DFT results

## Si_2O≡Si dangling bond near the Si(001)/HfO2 interface, 0.4 Å into the Si from interface 1, the upper (001) face of Si against HfO2, total charge 0, reaction: Si-H + HF → Si-F + H2
r2SCAN meta-GGA results
remark: one path at one site in one model; not checked against measurements
EIS − [E(neutral passivated site) + E(HF, gas)]: 0.00 eV
energy at the top of the reaction barrier, taking the isolated uncharged passivated site plus HF in vacuum as zero: 0.65 eV
FS energy vs. lone neutral passivated center and HF(g): -1.02 eV
energy of the separated products relative to the separated reactants: -1.28 eV

## Si dangling bond bonded to two Si atoms and one Ge atom near the SiO2/strained Si0.5Ge0.5(001) interface, Si0.5Ge0.5 at the in-plane lattice constant of Si, 0.8 Å into the Si0.5Ge0.5 from interface 2, total charge 0, reaction: Si-H + HF → Si-F + H2
HISS results
remark: one path at one site in one model; the reactants have a lower arrangement; not checked against measurements
EIS − [E(neutral passivated site) + E(HF, gas)]: 0.10 eV

## C₃-back-bonded Si dangling bond near the polar-face interfaces of nitrided SiO2 with 4H-SiC, 0.7 Å into the 4H-SiC from interface 1, the Si face, (0001), of 4H-SiC against nitrided SiO2, total charge 0, reaction: Si-H + HF → Si-F + H2
r2SCAN meta-GGA results
remark: one path at one site in one model; not checked against measurements
EIS − [E(neutral passivated site) + E(HF, gas)]: -0.13 eV
energy at the top of the reaction barrier, taking the isolated uncharged passivated site plus HF in vacuum as zero: 1.55 eV
energy of the separated products relative to the separated reactants: -1.36 eV